Calculated properties

When Si on C's site near the interface of SiO2 on 4H-SiC(11-20) (0.5 Å into the 4H-SiC from interface 1, at a site bonded to 4 Si) is calculated with TASK (remark: one site in one model; shallow levels aren't counted; includes a wider rearrangement of the stack; involves a charge that breaks a bond of the interface's own), the stable charge state in the p-type limit (E_F at the top of the 4H-SiC valence band) is 1 e and the equilibrium charge state at E_F = E_C in 4H-SiC is -2 e.